Calculated properties

R-3c LaAlO3(10-14) grown on F-43m GaP(110) by r²SCAN+rVV10 -> work of separation 1.62 J/m², shortest distance across 1.95 Å, interface dipole -1.85 eV
P63/mmc La(0001) on I-42d CuInTe2(103) by r²SCAN+rVV10 (remark: this method failed a lab check: work of separation) -> work of separation 2.14 J/m²